CsCl-type InNi was studied in r²SCAN, where its phonon energy at which the cumulative resistivity at 77 K reaches 50% of its total equals 9.7 meV.
Au3Rb2 (Immm) was studied in PBEsol with spin–orbit coupling, where its phonon energy at which the cumulative resistivity at 77 K reaches 50% of its total equals 6.5 meV.
TiTe2 (R-3m) was studied in r²SCAN, where its phonon energy at which the cumulative resistivity at 77 K reaches 50% of its total equals 14 meV.
Al2Hf6N (Fm-3m) was studied in r²SCAN, where its phonon energy at which the cumulative resistivity at 77 K reaches 50% of its total equals 12 meV.
Within r²SCAN, Mn5Si3-type Mo5Si3 is found to have a phonon energy at which the cumulative resistivity at 77 K reaches 50% of its total of 16 meV.
Nb2CP MAX phase was studied in r²SCAN, where its phonon energy at which the cumulative resistivity at 77 K reaches 50% of its total equals 20 meV.
Ni2LaB2C (I4/mmm) was studied in r²SCAN, where its phonon energy at which the cumulative resistivity at 77 K reaches 50% of its total equals 17 meV.
Within r²SCAN, Ga3Tb (P6_3/mmc) is found to have a phonon energy at which the cumulative resistivity at 77 K reaches 50% of its total of 14 meV.